Computed values

We ran r²SCAN on an O atom (bonded to 2 In, 1 Ga and 1 Zn; 2.76 Å from the defect) at interstitial H (charge +1; as a hydroxyl; nearest metals In at 2.4 Å, In at 2.6 Å, Ga at 2.9 Å, Ga at 3.0 Å and Zn at 3.2 Å) in amorphous InGaZnO4 with a low mass density of 5.24 g cm⁻³ (remark: not checked against measurements; a learned potential made the glass; without the cell's charged background, about 0.2 eV higher per unit of positive charge; with the core hole its sign may differ) and found that its initial-state O 1s binding-energy shift (relative to its element's mean in the defect-free film) is 0.63 eV and its initial-state O 1s binding-energy shift (relative to the same atom without the defect) is 0.11 eV.